First-principles data

[PBEsol] LaCN2I (space group P21/m): shear modulus (Hill average) = 37.84 GPa, Young's modulus (Hill average) = 96.49 GPa, Poisson's ratio (Hill average) = 0.275, longitudinal speed of sound in a polycrystal = 4.640 km/s, transverse speed of sound in a polycrystal = 2.586 km/s